First-principles data

When the (001) surface of HfTi2V2N5 [I4/mmm] (10.6 Å film) is calculated with r2SCAN, the electron work function is 3.05 eV.
When a (0001) film of Y₂Mg₄Ca₃ (~10 Å thick, indexed on the ordered crystal's axes, outermost Ca replaced by Ba) is calculated with HSE06 (remark: doubtful: this k-mesh is coarse for a metal), the electron work function is 1.80 eV.
We ran HSE06 on the BiRhCa(010) surface [Pnma, #62] (7.0 Å thick) and found that its theoretical electronic band gap is 0.00 eV.
We ran HSE06 on the (11-20) surface of PdNi5 [P-3m1] (7.6 Å film) and found that its electron work function is 4.18 eV.
We ran HSE12s on the (101) surface of Ag2HgI4 [I-42m] (22.6 Å film) and found that its ionisation energy is 6.71 eV.
When PtCo₄Ir₂ [C2, #5] is calculated with PBEsol (remark: doubtful: it relaxed to a cell whose proportions differ from the given one's by over 8%), the net spin moment is 0.71 μB/atom.
When a Va_{Al}⁰ center in Al₂CuAg₂ [R3̄m, #166] (pure-element reservoirs, 35-atom supercell) is calculated with SOGGA (remark: doubtful: it includes the strain energy of another functional's geometry), the defect formation enthalpy ΔH_f is 1.35 eV.
When Pb substituting for Sn in a sheet of Sn2HfF8 (1 in 8) is calculated with BLYP (remark: doubtful), the EA is 1.43 eV.
We ran r2SCAN on a (11-20) film of Zn₂YBaGe₂ (~8 Å thick, indexed on the ordered crystal's axes, outermost Zn replaced by Li) and found that its theoretical electronic band gap is 0.00 eV.
We ran PBEsol on a Cd_{Sb} center (5-fold site) in Ni₄PtLa₂Sb₃ [C222, #21] (1/9 substitution) and found that its mean density of states in a window of roughly ±0.4 eV centred on E_F is 0.715 states/eV per atom.
We ran GAM on the Zn₃SeTe₂(010) surface [Cc, #9] (12.6 Å thick) and found that its ionisation energy is 5.22 eV.
When Sr3RuO6 [R-3] is calculated with r2SCAN, the mean density of states in a window of roughly ±0.4 eV centred on E_F is 0.364 states/eV per atom, the spin polarisation in the vicinity of the Fermi level is 98.45 % and the largest single-site spin moment (m_max) is 1.309 Bohr magnetons.